DFT results

At the DD-PBE0 on HSE06 geometries level, F on O's site next to Sr on La's site in hexagonal La2O3 in P-3m1 (charge +1, spin 1/2, on the O site with 6 La at a mean 2.73 Å, about C1 symmetry, nucleus: O with 3 La at 2.34 to 2.49 Å and 1 Sr at 2.43 Å, 3.06 Å from the atom with the most spin) (remark: a lower, rearranged state exists) shows an isotropic hyperfine interaction with the oxygen-17 nucleus of -5.76 MHz, a ¹⁷O dipolar hyperfine coupling T (A∥ = a_iso + 2T) of -9.00 MHz, a ¹⁷O quadrupole coupling constant of -1.62 MHz and a Voronoi spin population of the atom of 0.052 electrons.
According to ωB97M-V//ωB97X-D3(BJ), the gas-phase dissociation MoCl(NCMe)⁻ (rearranged) → Mo(NCMe) + Cl⁻ (NCMe: acetonitrile) (remark: not checked against measurements; the ion may have a lower form) has a D(0 K) of 2.50 eV.
According to RPBE//rev-vdW-DF2, Ni(CH2CHCH2)2 adsorbed on Al/Ni-terminated NiAl(110) precovered with 5.3 C2H5 per nm² (0.94 nm² cell) (remark: the same calculation in rev-vdW-DF2 missed its lab check on clean surfaces; the layer has a lower arrangement that the search missed) has an adsorption energy ΔE_ads (exothermic negative) of 0.34 eV.
At the r²SCAN level, an arsenic–zinc defect pair (As_Ga–Zn_Ga) in ZB GaAs (charge state +1) (remark: such values missed their lab check, which had only other elements; one k-point can split like atoms by about 0.3 eV) shows an average change in gallium 2p binding energy from its perfect-crystal value for 4 atoms 3.5 Å from the defect center (initial-state approximation) of 0.26 eV, an initial-state Ga 2p core-level binding energy shift relative to the pristine crystal, averaged over 2 atoms at 5.3 Å from the defect center (lower value of 2 inequivalent site types at that distance) of 0.02 eV, an initial-state Ga 2p core-level binding energy shift relative to the pristine crystal, averaged over 3 atoms at 5.3 Å from the defect center (higher value of 2 inequivalent site types at that distance) of 0.36 eV and a Ga 2p EB(defective) − EB(pristine) in the initial-state picture for an atom 6.0 Å from the defect centre of 0.05 eV.
At the ωB97M-V//ωB97X-D3(BJ) level, the gas-phase dissociation Mn(OH)(hfac)⁺ → Mn(OH)⁺ + hfac (hfac: hexafluoroacetylacetonato) (remark: not checked against measurements) shows a D(0 K) of 3.37 eV.
At the ωB97X-D3(BJ) level, the homogeneous gas-phase protolytic reaction between Zr(NH2)2F2 and NH3 producing Zr(NH2)3F and HF shows a Zr-N bond length in the first product (bond formed by the reaction) of 2.04 Å, a Mayer bond order (MBO) of the newly formed Zr–N bond in the first product of 1.00, a q_Hirshfeld(Zr) in product 1 of 0.83 e, a H–F internuclear separation for the new bond in the second-listed product of 0.93 Å and a Mayer bond order of the new H-F bond in the second product of 0.97.
According to HSE06 on r²SCAN+rVV10 geometries, a free-standing (001) slab of tetragonal (P42/nmc) Hf0.5Zr0.5O2 with 8 cation layers (2 O replaced (2 F for each) per 26 Å² surface cell per side, layer-by-layer Hf/Zr ordering, indices of the 3.6 × 3.6 × 5.2 Å bulk cell) (remark: this method missed its lab check; it may have no barrier to the lower form; only metastable; the k-mesh can miss a band edge) has a bulk-referenced ionization potential on the side with the higher vacuum level of 9.59 eV and an E_vac − E_VBM(bulk) on the side with the lower vacuum level of 9.55 eV.
At the LAK on r²SCAN geometries level, Ge (Fd-3m) with Cd on 3.12% of the Ge sites (1.4×10²¹ cm⁻³) (periodic array of neutral dopants, at the undoped r2SCAN lattice, no spin-orbit coupling, conduction band edge taken at L) (remark: the same calculation in HSE06 missed its lab check) shows an optical bandgap increase with EF lowered rigidly in the undoped host bands to give the same hole count of 1.239 eV, an optical effective mass m*_opt (undoped host, rigid bands, same hole concentration) of 0.372 m₀ and a ħω_p (unscreened, undoped host in the RBA, equal hole density) of 3.18 eV.
According to HSE06-D3(BJ) on r²SCAN+rVV10 geometries, a PtSSe (S-Pt-Se from the bottom) on SnS2 bilayer in AbC BcA stacking (anion positions in capital letters, lowest plane first, strained to remove the lattice mismatch) (remark: not checked against measurements) has a potential step (top vacuum minus bottom vacuum) of 721.5 mV.
At the TASK on r²SCAN geometries level, 3C-SiC (F-43m) with Zn on 1.56% of the C sites (7.6×10²⁰ cm⁻³) (periodic array of neutral dopants, at the undoped r2SCAN lattice, no spin-orbit coupling) (remark: not checked against measurements) shows a spin magnetic moment per dopant atom of 2 Bohr magnetons, an atom-resolved magnetic moment M(Zn) of 0.40 Bohr magnetons and a moment carried by the atoms neighbouring zinc of 0.43 Bohr magnetons.
According to rev-vdW-DF2, the band of the Hf-O stretch of OH bonded to Hf (mixed with the bend of OH bonded to Hf; the 3rd highest in wavenumber of 3 such; 2 modes per cell) at the reacting site before the step Hf-O-H* + TiCl4 → Hf-O-TiCl3* + HCl (earlier: HfCl4 binds at O-H and loses Cl as HCl, then H2O replaces the grafted group's Cl with OH, releasing HCl (three times)) on OH-terminated α-cristobalite SiO2(101) with 4.9 single Si-OH groups per nm² (simulation cell of 1.6 nm²) has a ⟨d⟩ of the stretching bonds of 2.028 Å.
According to RPBE//rev-vdW-DF2, breakdown of (CH3)3CNH already adsorbed on Hf/N-terminated HfN(100) into CH3C(CH3)NH* and CH3* (remark: not checked against measurements) has a reaction energy E_rxn, non-interacting separate adsorbates of 0.03 eV.